Calculated properties

At the MACE-MPA-0 (machine-learned potential) level, AcInOTe2 [P4/nmm] (remark: without LO-TO splitting) shows a highest optical phonon frequency at Γ of 392 cm^-1. At the DFT-HSE06 level, Gd₂Pd₆In [P3̄m1] (+1.5% uniaxial strain along [0001]) (remark: doubtful) shows a D(E) averaged from about 0.2 eV below to about 0.2 eV above E_F of 0.278 states/eV per atom. According to DFT-PBEsol, Pt₂CuAl [Pmmm] has an enthalpy of formation of -0.69 eV atom⁻¹. At the WC level, Sr₃In₄O₉ [R32] (remark: doubtful: it includes the strain energy of another functional's geometry) shows an enthalpy of formation of -2.13 eV atom⁻¹.